{"compound": "NdAlH6", "space_group": "R-3m", "method": "PBEsol", "volume [Å³ per atom]": 8.6}
{"compound": "Mo3GeSi5", "space_group": "Imm2", "system": "(010)-oriented surface, 9.6 Å thin film", "method": "MACE-MPA-0 (machine-learned potential)", "surface energy [J/m²]": 2.68}